Calculations on rubidium tetraperoxotantalate in I-42m with at 1064 nm, r2SCAN carried to HSE06's gap by Miller's rule yield a maximum SHG coefficient d for parallel pump and harmonic polarizations at 1064 nm of 0.53 pm/V, a Kurtz–Perry effective NLO coefficient d$_{KP}$ at a fundamental wavelength of 1064 nm of 0.39 pm/V and a phase-matched second-harmonic figure of merit d_eff²/n³ at a fundamental wavelength of 1064 nm of 0.00 pm²/V².
Calculations on Cs3Ta(O2)4 in I-42m with at 1064 nm, r2SCAN carried to HSE06's gap by Miller's rule yield a maximum SHG coefficient d for parallel pump and harmonic polarizations at 1064 nm of 0.88 pm/V, a Kurtz–Perry effective NLO coefficient d$_{KP}$ at a fundamental wavelength of 1064 nm of 0.64 pm/V and a phase-matched second-harmonic figure of merit d_eff²/n³ at a fundamental wavelength of 1064 nm of 0.00 pm²/V².
Calculations on rubidium tetraperoxoniobate in I-42m with at 1064 nm, r2SCAN carried to HSE06's gap by Miller's rule yield a maximum SHG coefficient d for parallel pump and harmonic polarizations at 1064 nm of 0.69 pm/V, a Kurtz–Perry effective NLO coefficient d$_{KP}$ at a fundamental wavelength of 1064 nm of 0.50 pm/V and a phase-matched second-harmonic figure of merit d_eff²/n³ at a fundamental wavelength of 1064 nm of 0.00 pm²/V².